Calculated properties

With r²SCAN+rVV10, we obtain for a shorted capacitor of wurtzite AlN (0001) between W(110) electrodes (8 cation planes thick, bcc W strained to fit the film, abrupt single-domain model, polarized from bottom to top, with one N vacancy in the layer of cation plane 5 from the bottom, one per 42 Å², neutral cell) (remark: not checked against measurements) a distance from the emptied site to the nearest Al (after relaxation) of 1.92 Å.